ordered Cd0.5Zn0.5S0.75Te0.25 in P3m1, No. 156, on the lattice of Mg2Zn2S3Te by PBE0 → calculated energy band gap 1.19 eV
ZnPb2SSe2 in P-3m1, No. 164, on the lattice of Pb2SnSSe2 by r²SCAN+rVV10 → calculated energy band gap 0.56 eV
CuBaAs2 in Cmcm, No. 63, -1.5% biaxial strain in the (001) plane, other dimensions held by DFT-LDA → calculated energy band gap 0.00 eV
VRb2F4 in I4/mmm, No. 139, -1% biaxial strain in the (001) plane by LC-ωPBE → calculated energy band gap 8.92 eV